Calculated properties

| formula | space group | system | functional | remark | calculated band gap [eV] | measured |
|---|---|---|---|---|---|---|
| In2GaAsSb2 | P3m1 | -0.75% biaxial strain in the (0001) plane | GGA-PBEsol | - | 0.0 | - |
| AlB4N5 | I-4 | +4.5% biaxial strain in the (001) plane | HSE | - | 4.6 | - |
| Hf3Al2B4 | R32 | -0.8% uniaxial strain along [1-100] | HISS | - | 0.0 | - |
| WPt5 | P-62m | at 4.5 GPa | r2SCAN+SOC | - | 0.0 | - |
| LaAuSO2 | P21 | -1.2% biaxial strain in the (001) plane | HSE | - | 2.3 | - |
| In2GaNSb2 | P3m1 | +3% biaxial strain in the (11-20) plane | r²SCAN | - | 0.0 | - |
| SrCaHf2O6 | Imm2 | - | GW (G0W0@PBEsol) | - | 5.9 | - |
| Pb3HgTe4 | Cmmm | - | HSE12s+SOC | - | 0.0 | - |
| YSc2InN4 | Pmmm | - | HSE | - | 1.7 | - |
| CsMg4Bi3 | P4/mmm | - | GGA-PBEsol | - | 0.6 | - |
| HfRhPtSi | I-4m2 | on the lattice of HfRhPtAl | HSE | - | 0.0 | - |
| calcium hafnate | R-3c | - | HSE | - | 5.9 | - |
| CrB-type tungsten monoboride | - | - | HISS | - | 0.0 | band gap = 0 eV (β, orthorhombic Bf CrB-type, metallic, no gap) |
| IrNiGe | P4/nmm | - | r2SCAN+rVV10 | - | 0.0 | - |
| LiVTe2 | P63/mmc | +2% biaxial strain in the (0001) plane, other dimensions held | DFT-LDA | - | 0.2 | - |
| LuAlNb2O8 | Cm | - | HSE | - | 4.9 | - |
| HgPb2ICl3 | Cm | - | HISS | - | 2.8 | - |
| TiRh4 | I4/mmm | on the lattice of CrRh4 | GGA-PBEsol | - | 0.0 | - |
| Al5P2As3 | I-4m2 | - | r2SCAN+D4 | - | 1.7 | - |
| BaBi2Se4 | R-3m | - | HSE | - | 1.1 | - |
| Y2CS | R3m | -0.75% biaxial strain in the (11-20) plane | GLLB-SC | - | 1.3 | - |
| Al4PAs3 | Pmm2 | -1.5% uniaxial strain along [001] | HSE | - | 2.0 | - |
| Na2Be2SbAs | P-6m2 | 1 + 1 superlattice | MS0 | - | 1.1 | - |
| Pb6SSe3Te2 | C2/m | - | GGA-PBEsol | - | 0.2 | - |
| TaRh2 | Cmcm | on the lattice of TaPt2 | HSE | - | 0.0 | - |
| indium antimonate | Cmcm | on the lattice of InAsO4 | HSE | doubtful: two programs disagree under PBEsol | 2.7 | - |
| BiScO2S | P4mm | - | GGA-PBEsol | - | 1.7 | - |
| dizirconium carbide | P-3m1 | on the lattice of Nb2C | HSE | - | 0.0 | - |
| CoAl2Cu | P4/mmm | - | HSE | - | 0.0 | - |
| B2 NiMn | Pm-3m | -1.6% uniaxial strain along [110] | HSEsol | - | 0.0 | unstrained NiMn (L1_0, P4/mmm): band gap = 0 eV (a metal, no gap) |
| CrCu5 | P4/mmm | - | GGA-PBEsol | not the ground state; doubtful | 0.0 | - |
| Al6As5Sb | P3m1 | -3% biaxial strain in the (0001) plane | r²SCAN | - | 0.3 | - |